{"formula": "amorphous Ga-Zn-O with Ga:Zn = 5:1", "case": "O atom (bonded to 2 Ga and 1 Zn at 1.80 to 2.11 Å), undefected host, quenched structure no. 2", "xc": "r2SCAN with semicore states", "remark": "such values missed their lab check; a learned potential made the glass", "NQCC C_Q for ¹⁷O [MHz]": -4.24}
{"formula": "amorphous In-Ga-Zn oxide (In:Ga:Zn = 1:1:2)", "case": "O atom (bonded to 2 Ga and 1 Zn; 2.76 Å from the defect) at interstitial H (charge -1; as H on metal; nearest metals Zn at 1.7 Å, Zn at 1.7 Å, Ga at 2.5 Å, Zn at 3.0 Å and Ga at 3.2 Å)", "xc": "HSE06 on r2SCAN geometries", "remark": "such values missed their lab check; a learned potential made the glass; usually not the lowest form at this charge", "NQCC C_Q for ¹⁷O [MHz]": 5.17}
{"formula": "non-crystalline In–Ga–Zn oxide with [In]:[Ga]:[Zn] = 10:1:1", "case": "O atom (bonded to 2 In and 1 Ga; 2.86 Å from the defect) at an O vacancy holding two H (charge 0; as two H on metals; the missing O was bonded to 3 In; nearest metals In at 1.7 Å, In at 2.3 Å, In at 2.3 Å, In at 3.1 Å and In at 3.6 Å)", "xc": "LAK on r2SCAN geometries", "remark": "such values missed their lab check; a learned potential made the glass", "NQCC C_Q for ¹⁷O [MHz]": 4.92}
{"formula": "amorphous In-Zn-O with In:Zn = 1:1", "case": "O atom (bonded to 2 In and 2 Zn; 3.98 Å from the defect) at an O vacancy holding one H (charge +1; as H on metal; the missing O was bonded to 3 In and 1 Zn; nearest metals Zn at 1.9 Å, In at 2.2 Å, In at 2.6 Å, In at 2.7 Å and Zn at 2.7 Å)", "xc": "r2SCAN", "remark": "such values missed their lab check; a learned potential made the glass", "NQCC C_Q for ¹⁷O [MHz]": 2.87, "quadrupolar asymmetry parameter ηQ": 0.17}
{"formula": "amorphous InGaZnO4 (cooled at 3 K/ps)", "case": "O atom (bonded to 1 Ga and 3 Zn; 2.92 Å from the defect) at interstitial H (charge +1; as a hydroxyl; nearest metals Ga at 2.5 Å, Zn at 2.7 Å, Zn at 2.7 Å, In at 2.8 Å and Zn at 2.8 Å)", "xc": "LAK on r2SCAN geometries", "remark": "such values missed their lab check; a learned potential made the glass", "NQCC C_Q for ¹⁷O [MHz]": 2.49}
{"formula": "non-crystalline In–Ga–Zn oxide with [In]:[Ga]:[Zn] = 1:2:1", "case": "O atom (bonded to 1 Ga and 2 Zn; to 1 Ga and 3 Zn without the defect; 2.41 Å from the defect) at interstitial H (charge +1; as a hydroxyl; nearest metals Zn at 2.3 Å, Ga at 2.5 Å, In at 2.7 Å, Zn at 2.8 Å and Ga at 3.0 Å)", "xc": "LAK on r2SCAN geometries", "remark": "such values missed their lab check; a learned potential made the glass; includes a lasting rearrangement of the glass", "NQCC C_Q for ¹⁷O [MHz]": 4.29}
{"formula": "amorphous In-Ga-Zn oxide (In:Ga:Zn = 1:1:4)", "case": "O atom (bonded to 1 Ga and 3 Zn; 2.98 Å from the defect) at interstitial H (charge -1; as H on metal; nearest metals Ga at 1.6 Å, In at 2.2 Å, Zn at 2.5 Å, In at 3.4 Å and Ga at 3.5 Å)", "xc": "HSE06 on r2SCAN geometries", "remark": "such values missed their lab check; a learned potential made the glass; usually not the lowest form at this charge; includes a lasting rearrangement of the glass", "NQCC C_Q for ¹⁷O [MHz]": 2.55}
{"formula": "amorphous In-Zn oxide (In:Zn = 2:1)", "case": "O atom (bonded to 4 In; 2.78 Å from the defect) at an O vacancy holding one H (charge +1; as H on metal; the missing O was bonded to 3 In; nearest metals In at 2.0 Å, In at 2.1 Å, In at 2.8 Å, In at 3.3 Å and In at 3.7 Å)", "xc": "HSE06 on r2SCAN geometries", "remark": "such values missed their lab check; a learned potential made the glass", "NQCC C_Q for ¹⁷O [MHz]": -1.58}